Mn2Co3Al [Cmmm], +2.25% biaxial strain in the (100) plane by WC => DOS near EF (about ±0.2 eV) 0.488 states/eV per atom, spin polarization P close to the Fermi level 79.40 %, maximum local spin moment 2.701 μB